Computed values

Formula & Symmetry & System & Theory & Remark & Result & measured \\
\hline
face-centered cubic Cu & - & - & MEAM (force field) & - & bulk modulus 142 GPa & bulk modulus = 137.8 GPa \\
AgCu4Al5 & C2/m, monoclinic & +3.6% uniaxial strain along [010], other dimensions held & r2SCAN meta-GGA & - & density of states within about 0.2 eV of the Fermi level 0.203 states/eV per atom; energy relative to the unstrained cell 11.90 meV/atom; uniaxial stress, positive in tension 7.233 GPa & - \\
AlBN2 & P3m1 & - & DFT (PBEsol) & - & volume 8 Å³ per atom & - \\
HfTiO4 & Pmma & Pmma order with 100% unlike pairs & DFT (PBE) & doubtful: it includes the strain energy of another functional's geometry & energy relative to the Pmn21 order 9.368 meV/atom & - \\